Computed values

Cr4Tl13Si4 (Imm2, no. 44)
functional: PBE
ΔH_f: 0.28 eV per atom

Al4P3Sb (Cm)
functional: WC
remark: doubtful
electron band mass: 0.32 m0

CdZnSeS (Pmm2), -2% biaxial strain in the (001) plane
functional: LDA+U
atomic volume: 22.4 Å^3/atom

AgNiAsBr (R3m, no. 160), at 1.5 GPa
functional: r2SCAN
electronic density of states near the Fermi level (within about 0.2 eV): 0.653 states/eV per atom
Fermi velocity averaged over the Fermi surface: 3.261 10⁵ m/s

ordered Sn0.5Si0.5O2 (P2_1/c, no. 14), +2% uniaxial strain along [100], other dimensions held
functional: PBEsol
mean nearest-neighbour distance: 1.831 Å
d_min(Si–first shell): 1.760 Å
longest Si–X distance (X = first-shell neighbor): 1.902 Å

TaNiGa2 (I4/mmm)
functional: PET-OMat-S (machine-learned potential)
remark: doubtful: it relaxed to a cell whose proportions differ from the given one's by over 8%; without LO-TO splitting
highest-frequency Γ mode without LO–TO splitting: 211 cm-1

GeSi2N4 (Cc), +1% uniaxial strain along [010]
functional: HSE06@PBE
calculated minimum direct energy gap: 4.753 eV

Ga4Al2P5As (Pmm2, no. 25), at 2 GPa
functional: PBEsol
cell parameter a: 3.850 Å
lattice constant b: 3.850 Å
unit cell dimension c: 16.32 Å
ρ_calc: 3.863 g/cc
mean nearest-neighbour distance: 2.351 Å
d_min(Ga–first shell): 2.344 Å